Calculated properties

Hf2MoN3 (P-6m2) by GGA-PBEsol => density of states within about 0.4 eV of the Fermi level 0.531 states/eV per atom
FeCoPt2 (I4/mmm), neutral B interstitial, 32-atom cell, from the pure elements by PET-OMat-S (machine-learned potential) => formation energy 0.45 eV
Cd2Hg2SSe3 (Amm2) by MACE-MPA-0 (machine-learned potential) => formation energy -0.41 eV per atom
cubic perovskite KNbO3 by HSE06 hybrid DFT => lattice constant a 3.980 Å, density 4.741 g/cm³, mean distance to the nearest neighbour 2.155 Å, mean distance from K to its 12 nearest neighbours 2.814 Å; vs measured: a = 4.007 Å (perovskite, single lattice constant given, cubic cell implied), density 4.634 g/cm³ (cubic perovskite, calculated from crystal structure)
MgCN2(010) (Pnma), film thickness 4.9 Å by r²SCAN+rVV10 => electron affinity 1.67 eV
CrMnRuSb(110) (F-43m), film thickness 4.3 Å by r2SCAN meta-GGA (remark: doubtful: it includes the strain energy of another functional's geometry) => surface energy 0.85 J/m²
Cd2SeTe (Cm), V(Te)^× center (site 2 of 2), pure-element reservoirs, 32-atom supercell by DFT-LDA (remark: doubtful: it includes the strain energy of another functional's geometry) => formation energy 3.03 eV
Y2CoZn (P4/mmm), Y(Zn)^× center, 32-atom supercell by SOGGA => density of states within about 0.4 eV of the Fermi level 0.818 states/eV per atom, spin polarisation near the Fermi level -10.18 %, net spin moment of the cell 4.483 μB, largest spin moment on one atom 0.925 μB